Computed values

We ran r²SCAN on Si on Hf's site in HfZrO4 [Pc] (polar orthorhombic phase, Hf and Zr in alternate (001) planes, charge 0) (remark: such values missed their lab check, which had only other elements) and found that its initial-state Zr 3d binding-energy shift from the perfect crystal (one atom 3.4 Å from the defect's centre) is 0.28 eV, its initial-state Hf 4f binding-energy shift from the perfect crystal (one atom 3.4 Å from the defect's centre) is 0.15 eV, its initial-state Zr 3d binding-energy shift from the perfect crystal (one atom 3.5 Å from the defect's centre, the lower in value of 2 sorts there) is -0.03 eV, its initial-state Zr 3d binding-energy shift from the perfect crystal (one atom 3.5 Å from the defect's centre, the higher in value of 2 sorts there) is 0.21 eV, its initial-state Zr 3d binding-energy shift from the perfect crystal (one atom 3.9 Å from the defect's centre, the lower in value of 2 sorts there) is -0.34 eV and its initial-state Zr 3d binding-energy shift from the perfect crystal (one atom 3.9 Å from the defect's centre, the higher in value of 2 sorts there) is -0.20 eV.